Computed values

Compound	Space group	Theory	Small-sphere absorption in water over the 400–700 nm range [μm²/μm³]	Small-sphere absorption in water over the 700–1350 nm range [μm²/μm³]
Ba$_{2}$Zn$_{3}$In	#69	r²SCAN	30	8.1
Tm$_{3}$Ni$_{6}$Si$_{2}$	#229	r²SCAN	19	3.8
Mg$_{5}$InBi$_{4}$	#12	r²SCAN+rVV10	10	2.6
ScNi$_{6}$P$_{4}$	#187	r²SCAN	15	6.9
tetragonal SmCu₂Si₂	I4/mmm, No. 139	r²SCAN	15	6.6
Hf$_{5}$N$_{4}$	#87	r²SCAN	19	4.6
Ta$_{3}$W	#71	r²SCAN	14	5.2
VZn$_{2}$In	#123	r²SCAN	11	4.2
LaBiSb$_{2}$	#123	r²SCAN+rVV10	13	3.6
PdAgAu$_{2}$	#225	r²SCAN	23	5.7
NaCu$_{3}$MnS$_{4}$	#215	r²SCAN	10	11
Sc$_{2}$IrGa$_{5}$	#139	r²SCAN	13	4.9
ErCuSn	#194	r²SCAN	20	4.7
Zr$_{4}$CTe$_{5}$	#12	r²SCAN+rVV10	13	7.1
LaNiC$_{2}$ (lanthanum nickel dicarbide)	#9	r²SCAN	15	7.3
Y2Pd6B	R-3m	r²SCAN	13	5.7
MgNi$_{2}$Ga	#225	r²SCAN	23	7.8
HfZrGe	#139	r²SCAN	16	5.6
Ni$_{5}$SiBi	#123	r²SCAN	21	4.3
Mg$_{3}$Au$_{3}$Zn$_{2}$	#71	r²SCAN	11	1.8
Sc3AuC	Pm-3m	r²SCAN	15	8.5
Hf$_{2}$ZrZnN	#63	r²SCAN	17	6.1
Y$_{2}$RuPt$_{3}$Si$_{4}$	#115	r²SCAN	16	6.7
Hf$_{2}$ZrZn	#99	r²SCAN	17	4.7